{"formula": "(110) Sc₂NiAl surface", "sg": "P4/mmm", "case": "4.5-Å-thick slab", "xc": "DFT (PBEsol)", "specific surface energy [J/m^2]": 1.5}
{"formula": "(010) MgCd₂O₃ surface", "sg": "Cc", "case": "15.6-Å-thick slab", "xc": "r2SCAN meta-GGA", "specific surface energy [J/m^2]": 1.2}